Calculated properties

compound  system  functional  Ge-N distance at the transition state (a bond that the reaction forms) [Å]  Ge-H distance at the transition state (a bond that the reaction forms) [Å]  nitrogen–hydrogen separation in the transition state for the bond that breaks [Å]  scissile Ge–Ge bond length in the transition-state geometry [Å]  lower bound on the imaginary frequency of the transition state [cm^-1]
Ge(111) surface with each topmost Ge atom bonded to one H atom  etch step (*Ge)3GeH + NH3(g) → (*Ge)2GeH(NH2) + *GeH (NH3 breaking the Ge-Ge back bond), 1.25 nm² cell  r2SCAN+rVV10  1.90  1.64  1.48  3.54  669